Calculated properties

We ran r2SCAN+D4 on La6P2SeS3 (C2) and found that its energy of formation is -2.30 eV/atom.

We ran WC on Al3GaS6 (P1) and found that its energy of formation is -0.97 eV/atom.

We ran vdW-DF-cx on Zr6GaZn (P-6m2) and found that its energy of formation is -0.23 eV/atom.

We ran r2SCAN on MgHg2ZnTe2S2 (Fmm2) and found that its energy of formation is -0.59 eV/atom.

When WRe2S2Se4 (Cm) is calculated with r2SCAN+D3(BJ), the energy of formation is -0.47 eV/atom.

We ran r2SCAN on Zn6S3Se2Te (P31m) and found that its energy of formation is -0.84 eV/atom.

When CdSn2As2 (R-3m) is calculated with rVV10, the energy of formation is -0.06 eV/atom.

When Pb3SnS4 (C2/m) is calculated with LDA, the energy of formation is -0.61 eV/atom.

When ZrTiN2 (P4/mmm) is calculated with r2SCAN, the energy of formation is -1.87 eV/atom.

We ran r2SCAN+D3(BJ) on YZnAsS (R-3m) and found that its energy of formation is -1.38 eV/atom.

We ran mBEEF on PdInAu2Sn2 (R3m) (remark: doubtful: it includes the strain energy of another functional's geometry) and found that its energy of formation is -0.31 eV/atom.

We ran r2SCAN on Mn3PdAs (P-4m2) and found that its energy of formation is -0.03 eV/atom.

When TaW2Mo2C5 (P3m1) is calculated with PBEsol, the energy of formation is -0.24 eV/atom.

We ran rev-vdW-DF2 on BN (boron nitride) (F-43m) and found that its energy of formation is -1.36 eV/atom. In experiments on it, the formation enthalpy is -266.8 kJ/mol (cubic (c-BN), 298 K, fluorine combustion calorimetry).

We ran AM05 on BaSiCl5F (I4mm) and found that its energy of formation is -1.88 eV/atom.

When Al3PSb2 (P3m1) is calculated with PBEsol, the energy of formation is -0.20 eV/atom.

When K4Na3LiS2Se2 (Fmm2) is calculated with LDA, the energy of formation is -1.19 eV/atom.

When ScIn3O6 (R3) is calculated with r2SCAN+rVV10, the energy of formation is -2.38 eV/atom.

We ran rVV10 on TiTe3 (titanium tritelluride) (P2_1/m) and found that its energy of formation is -0.44 eV/atom.

We ran optPBE-vdW on KRbCrH5 (Pmmm) (remark: not the ground state) and found that its energy of formation is -0.16 eV/atom.

When Sr2Rh3Sn (R-3m) is calculated with r2SCAN, the energy of formation is -0.50 eV/atom.

We ran r2SCAN on HfMoSn2S8 (C2/m) and found that its energy of formation is -0.79 eV/atom.

We ran r2SCAN on CdHgO2 (R-3m) and found that its energy of formation is -0.85 eV/atom.

When Cs2LaLuS4 (P-3m1) is calculated with LDA, the energy of formation is -1.96 eV/atom.

When Ti2Mo2GeSi (P4mm) is calculated with MACE-MPA-0 (machine-learned potential), the energy of formation is -0.52 eV/atom.

When Ba2PtSi (R3m) is calculated with AM05, the energy of formation is -0.69 eV/atom.

We ran r2SCAN on AgLa2Y (P4/mmm) and found that its energy of formation is -0.01 eV/atom.

When Mn2FeNi9 (P-3m1) is calculated with r2SCAN, the energy of formation is -0.19 eV/atom.

When Ga2Al2P3Sb (Amm2) is calculated with PET-MAD-S 1.6 (machine-learned potential), the energy of formation is -0.46 eV/atom.

When Mg2Ta2IBr7 (Cm) is calculated with r2SCAN (remark: doubtful: it includes the strain energy of another functional's geometry), the energy of formation is -1.09 eV/atom.

When InScB2N4 (I-42m) is calculated with r2SCAN, the energy of formation is -0.51 eV/atom.

When Ca2Ag3Au3Ga4 (Imm2) is calculated with vdW-DF3-opt2, the energy of formation is -0.37 eV/atom.